r2SCAN+U predicts that monoclinic InCrCl3 (space group No. 15) has a maximum local moment m_max of 3.47 μB, a net magnetization of 0.37 T and an energetic preference for ferromagnetism over the lowest-lying alternative ordering of 3.2 meV per magnetic atom.
r²SCAN predicts that hexagonal KCuSe (space group No. 194) has a net magnetization of 0.00 μB/atom.
r²SCAN gives monoclinic GdZrF7 (space group No. 4) a net magnetization of 0.00 μB/atom.
G0W0 with the Wannier-Mott model (from r2SCAN) predicts that trigonal Na2BaSe2 (space group No. 164) has an energy of the lowest-lying direct excitonic state at the G₀W₀+BSE level of 4.20 eV.
r2SCAN+rVV10 predicts that orthorhombic Ba2BeSe2F2 (space group No. 72) has a formation energy of -2.77 eV/atom.
GGA-PBE predicts that cubic Ag2Te (space group No. 229) has a calculated density of 2.07 g/cm^3, an E_compound − E_competing phases of 157 meV per atom and a cohesive energy (E_coh) of 2.39 eV/atom. In experiments on Ag2Te (P21/c), the cohesive energy is 2.82 eV per atom (heats of formation). In experiments on Ag2Te (hessite, P21/c), the density is 8.5 g/cm³.
r2SCAN+rVV10 gives tetragonal RbLiMn2P2 (space group No. 129) a cell volume per atom of 20.1 A^3/atom.
r2SCAN+rVV10 predicts that rhombohedral KGeCl3 (space group No. 148) has a net magnetization of 0.00 μB/atom.
GGA-PBE gives Heusler LuCu2In a calculated density of 9.78 g/cm^3, an E_compound − E_competing phases of 32 meV per atom, a cohesive energy (E_coh) of 3.68 eV/atom and a D(EF) of 0.36 per eV per atom.
r²SCAN gives orthorhombic K4CuFeS4 (space group No. 23) a calculated density of 2.63 g/cm^3, an E_compound − E_competing phases of 3 meV per atom and a cohesive energy (E_coh) of 3.48 eV/atom.
r²SCAN predicts that Lu7Ni2B4C7 (space group I4/mmm) has a calculated density of 9.61 g/cm^3, an E_compound − E_competing phases of 2 meV per atom, a cohesive energy (E_coh) of 6.53 eV/atom and a D(EF) of 0.28 per eV per atom.
r2SCAN+rVV10 gives orthorhombic TlBr (space group No. 19) a net magnetization of 0.00 μB/atom.
r2SCAN+U gives fluorite-type CoF2 a net magnetization of 0.00 μB/atom.
r²SCAN gives Rb2Sn2O3 (space group R-3m) a high-frequency dielectric constant ε∞ (r2SCAN) of 4.55.
r²SCAN predicts that cubic K2LiFeH6 (space group No. 225) has a net magnetization of 0.00 μB/atom.
HSE06 predicts that cubic BaPtTe (space group No. 198) has a theoretical Eg (direct) of 0.85 eV.